| crystal | space group | case | method | remark | result |
|---|---|---|---|---|---|
| molybdenum disilicide (MoSi2) | I4/mmm, No. 139 | Cl bound to the Si vacancy, Cl adjacent to 5 Mo and 9 Si, including the cost of creating the Si vacancy, relative to gas-phase Cl2 and pure silicon | PBEsol on rescaled r²SCAN geometries | not checked against measurements; vacancy energies converge slowly with the cell's size in this crystal | solution energy without ZPE correction 3.35 eV; energy of solution corrected for zero-point vibrations using r2SCAN frequencies 3.37 eV |
| α-In2Se3-type Al2S2Se QL, atomic order S-Al-Se-Al-S (bottom first) | - | in a form with sixfold metals and the middle anion off-centre, on the polar form's lattice | r2SCAN | not checked against measurements | ΔE relative to the polar phase 75.79 meV per 5-atom cell |
| polar orthorhombic (Pca21) Hf0.5Zr0.5O2 with Al on 12.5% of the cation sites and Mo on 6.25% of the cation sites | - | stress-free, one quasi-random Hf13Zr13Al4Mo2O64 cell, single domain, axis 1 the long one and 3 along the polarization as counted from fluorite | r²SCAN+rVV10 | not checked against measurements | elastic modulus C11 244 GPa; elastic modulus C22 346 GPa; elastic modulus C33 362 GPa; elastic modulus C23 115 GPa; elastic modulus C13 66 GPa; elastic modulus C12 96 GPa |
| amorphous In-Zn-O with In:Zn = 1:3 | - | 12 O atoms (those within 4 Å of the defect) at an O vacancy (charge +2; the missing O was bonded to 4 Zn; nearest metals Zn at 1.9 Å, Zn at 2.1 Å, Zn at 2.4 Å, Zn at 2.9 Å and Zn at 2.9 Å) | r2SCAN | not checked against measurements; a learned potential made the glass; without the cell's charged background, about 0.2 eV higher per unit of positive charge | average initial-state O 1s core-level binding energy shift relative to the same atoms in the defect-free structure 0.16 eV |
| α-quartz silica | P3_221, No. 154 | Na_{i}–Hf_{Si}, charge +1, atom: Hf with 4 O at 1.92 to 1.96 Å, part of the defect | r²SCAN ΔSCF | such values missed their lab check, which had only other elements; the frozen core may make Hf's shifts 10 to 20% too large | Hf 4f core-level binding energy shift relative to substitutional Hf on the Si site in charge state 0 0.90 eV; initial-state Hf 4f binding-energy shift with respect to the Hf_Si defect with charge 0 0.91 eV; final-state contribution to the Hf 4f core-level shift relative to Hf on the Si site in charge state 0 -0.01 eV |
| gas-phase addition MoOCl4 + SiH3N(CH3)2 → Mo(N(CH3)2)(SiH3O)Cl4 | - | - | PW6B95-D3(BJ)//ωB97X-D3(BJ) (ωB97X-V for some structures) | not checked against measurements | ΔH_rxn at 298 K -51.3 kJ/mol |
| ScAl | Pm-3m, No. 221 | unsupported Ø 0.64 nm nanowire with [110] axial orientation, made, 8 atoms/cell, cell formula Al4Sc4, 300 K, I ∥ wire axis | r2SCAN | not checked against measurements; magnetic here, unlike the bulk, perhaps spuriously; another spin state competes | ballistic conductance at E − EF = -0.2 eV 2.89 G₀; ballistic conductance at E − EF = -0.1 eV 2.76 G₀; ballistic conductance at E − EF = +0.1 eV 2.46 G₀; ballistic conductance at E − EF = +0.2 eV 2.33 G₀ |
| amorphous In-Ga-Zn oxide (In:Ga:Zn = 2:1:1) | - | O atom (bonded to 4 In; 3.34 Å from the defect) at an O vacancy (charge 0; the missing O was bonded to 1 In, 2 Ga and 1 Zn; nearest metals Ga at 1.6 Å, Ga at 1.6 Å, In at 2.2 Å, Zn at 2.4 Å and In at 3.7 Å) | r2SCAN | not checked against measurements; a learned potential made the glass; with the core hole its sign may differ | O 1s binding energy shift in the initial-state approximation, relative to the O mean in the pristine film 0.30 eV; O 1s BE shift (initial state only, same atom, defective minus pristine) 0.04 eV |
| Zn atom dissolved interstitially in amorphous Ru50Ti50 | - | atom relaxed after insertion at the largest voids, unweighted mean over sites | r2SCAN | not checked against measurements; a learned potential made the glass | dissolution energy relative to bulk Zn 0.22 eV |
| hydroxylated α-Al2O3(0001), with 15.3 bridging OH per nm² | - | band of the O-H stretch of hydrogen-bonded OH bonded to two Al (2 modes per cell) at the reacting site before the step O-H* + RuCp2 → O-Ru(C5H5)* + CpH, 1.4 nm² cell | r²SCAN+rVV10 | - | average length of the bonds undergoing the stretching vibration 0.973 angstrom; k∥ (Cartesian, interatomic, along the bond) 43.7 eV/Å²; H···O H-bond distance 2.08 angstrom |
| disilicon dinitride oxide (Si2N2O) | - | struck O lattice atom, sinoite-type, a > b > c, coordinated by 2 Si, 200-atom cell, T = 0 K, initial velocity along [-0.15 1 0.99], 64° from a bond vector toward a neighbor, aimed to miss the O atom 3.3 Å ahead by 0.7 Å | r²SCAN molecular dynamics | this method missed its lab check in oxides | Ed (any lasting lattice damage) 15.0 eV; displacement threshold energy Ed for creating a Frenkel pair of any atom 15.0 eV |
| Ni_6/ML-MoTe2 (ML = monolayer) | - | most stable configuration found, no reaction with the surface | rev-vdW-DF2 | the same calculation in r2SCAN+rVV10 missed its lab check; an atom lies within the surface; rests on an intact structure that is metastable against reacting with the surface | E_form per atom (vs. bulk metal) 1.43 eV; energy required to break up into separate 4- and 2-atom clusters on the surface -1.99 eV |